DFT results

Task: estimate the r²SCAN+rVV10, for one domain at 0 K result for Li₂AgBiBr₆ (C2).
Answer: absolute value of the piezoelectric charge constant d_33 along the c axis 0.0 pC/N

Q: What does DFT (PBEsol) give for SrAlSi (P6₃/mmc)?
A: The logarithmic average phonon frequency ω_log is 14.7 meV, the London penetration depth λ_L in the clean limit is 61 nm, the clean-limit coherence length is 194 nm, the superconducting gap anisotropy on the Fermi surface is 63 % and the electron–phonon coupling constant times mean square phonon energy is 209 meV².

Task: estimate the DFT (r2SCAN) result for La₂AlSiH₃ (Amm2).
Answer: mass per unit volume 4.94 g cm⁻³, cohesive energy 4.01 eV atom⁻¹ and density of states at the Fermi energy 0.099 per eV per atom

Q: What does r²SCAN+rVV10 give for LiBi₂Sb (P4/mmm)?
A: The width of the transparency window above the lowest plasmon is 0.16 eV, the energy width of the hyperbolic regime is 0.00 eV, the chroma in the L*a*b* color space is 0.00, the L* is 97, the redness (a*) is 0.00 and the CIELAB yellow-blue coordinate b* is 0.00.

Q: What does r²SCAN+rVV10 give for KZn₂Bi₂ (I4/mmm)?
A: The volume per atom is 28.6 Å³ per atom.

Q: What does r²SCAN+rVV10 give for InSe (R3̄m)?
A: The E_form is -0.65 eV atom⁻¹.
In the lab, InSe (phase not stated) shows a formation enthalpy of -28.2 kcal/mol (298 K, combustion calorimetry).

Q: What does r²SCAN, of the electrons alone, at long wavelengths give for NaLiF2 (P3m1)?
A: The birefringence is 0.003 and the refractive index is 1.346.

Q: What does r²SCAN, of the electrons alone, at long wavelengths give for BiTaO4 (Pnna)?
A: The refractive index is 2.314 and the birefringence is 0.063.

Task: estimate the DFT (PBE) result for ZrTa₃C₄ (P4/mmm).
Answer: mass per unit volume 12.21 g cm⁻³, E_compound − E_competing phases 24 meV atom⁻¹, cohesive energy 8.42 eV atom⁻¹ and density of states at the Fermi energy 0.32 per eV per atom

Task: estimate the rev-vdW-DF2 result for KCu2As2 (I4/mmm).
Answer: mass per unit volume 5.54 g cm⁻³ and density of states at the Fermi energy 0.30 per eV per atom

Q: What does hybrid DFT (HSE06) give for Hg₂BrCl (I4mm)?
A: The theoretical min. direct gap is 3.74 eV.

Task: estimate the DFT (PBE) result for Tc₄Fe₂GeSi (R3̄m).
Answer: volume per atom 13.3 Å³ per atom

Task: estimate the DFT (r2SCAN) result for RbTi₂F₉ (C2/c) (remark: without LO-TO splitting).
Answer: highest Γ-point phonon frequency 741 cm^-1

Q: What does DFT (PBEsol) give for Hf₂GeTe₂ (R3̄m)?
A: The lowest principal resistivity ρ_min at 300 K (phonon scattering only) is 16.21 μΩ cm, the electrical resistivity anisotropy ratio (max/min) is 3.06, the ρ_ph(77 K) from Ziman's resistivity formula is 3.68 μΩ cm, the temperature coefficient of the phonon-limited resistivity at 300 K is 0.356 % per K, the Drude relaxation time at 300 K is 15.6 fs and the unscreened plasma energy ħω_p calculated with the PBEsol functional is 3.88 eV.

Task: estimate the r²SCAN+rVV10 result for VO2(OH) (Cc).
Answer: lowest optical phonon frequency 69 cm^-1 and highest zone-centre phonon wavenumber with the longitudinal-optical (LO) correction 3400 cm^-1

Q: What does r²SCAN+rVV10 give for Au₂S (Pn3̄m)?
A: The theoretical min. direct gap is 2.30 eV.

Q: What does DFT (r2SCAN) give for Ti₂NiH₂ (I4/mmm)?
A: The theoretical band gap is 0.00 eV.

Q: What does hybrid DFT (HSE06) give for SrGa₂S₄ (I4̄)?
A: The theoretical min. direct gap is 4.02 eV.

Q: What does DFT (r2SCAN) give for Sc₂Cr₃O₁₂ (R3̄) (remark: without LO-TO splitting)?
A: The highest Γ-point phonon frequency is 1061 cm^-1.

Q: What does anisotropic Eliashberg theory in PBEsol give for CaRh₆Sb₄ (P6̄m2)?
A: The anisotropic Eliashberg T_c is 0.0 K.

Q: What does DFT (r2SCAN) give for FeGeS (P2₁/c)?
A: The static dielectric constant ε_0 is 33.8.

Q: What does r²SCAN+D4 give for Li₄SeBr₂ (R3m)?
A: The E_form is -1.55 eV atom⁻¹.

Q: What does r²SCAN, without spin-orbit coupling give for RbK₂Au₃P₂ (R3̄m)?
A: The CBM effective mass is 0.36 m_e.

Q: What does DFT (r2SCAN) give for LaPt2Be2C (I4/mmm)?
A: The E_form is -0.66 eV atom⁻¹.

Q: What does DFT (r2SCAN) give for SrWO₂N (Pmma)?
A: The E_form is -2.21 eV atom⁻¹.

Task: estimate the DFT (r2SCAN) result for Li₂SnTeO₆ (R3).
Answer: CBM effective mass 0.49 m_e

Task: estimate the r²SCAN+rVV10 result for BeV₂O₆ (C2/c).
Answer: theoretical band gap 3.16 eV

Q: What does DFT (r2SCAN) give for LiGaTiS₄ (I4̄)?
A: The ion-clamped dielectric constant (r²SCAN) is 5.47.

Q: What does DFT (PBEsol) give for TiP₂OS₆ (Fdd2)?
A: The direction-averaged CLTE (PBEsol, full QHA, T = 300 K) is 25.6 ppm/K and the fraction of the positive thermal expansion canceled by negative-Grüneisen modes at 300 K (PBEsol) is 3 %.

Q: What does DFT (r2SCAN) give for CaH₂F₂ (Pa3̄)?
A: The magnetization M is 0.00 Bohr magnetons per atom.

Q: What does DD-r²SCANH with spin-orbit coupling give for tetragonal CsAuCl₃ perovskite (I4/mmm)?
A: The excess of the smallest direct bandgap over the fundamental bandgap at the DD-r2SCANH level is 0.04 eV.

Task: estimate the hybrid DFT (HSE06) result for K₅V₃F₂₀ (C2/m).
Answer: theoretical band gap 3.21 eV